Y₃ScIn₄ (No. 123) was studied in DFT-PBEsol, where its DOS within ~0.4 eV of E_F equals 0.634 states/eV per atom.
Within DFT (LDA), a neutral Ti-site vacancy in TiNi₉Sb₂ (No. 123) (48-atom supercell) (remark: doubtful: the average over energy may be far from the value at the Fermi level itself, and can even change the other way) is found to have a DOS within ~0.4 eV of E_F of 0.729 states/eV per atom.